Simulation summary

Q: What does r²SCAN give for YIrPO (P4/nmm)?
A: The ΔEf is -2.2 eV per atom.